| compound | system | theory | mean length of the stretching bonds [Å] |
|---|---|---|---|
| hydroxylated α-cristobalite SiO$_{2}$(101) (single silanols, 4.9 OH/nm²) | band of the O-H stretch of weakly hydrogen-bonded OH bonded to Si (one mode per cell) at the reacting site before the step O-SiH2I* + H2O → O-SiH2(OH)* + HI (earlier: SiH2I2 binds at O-H and loses I as HI), simulation cell of 1.6 nm² | rev-vdW-DF2 | 0.979 |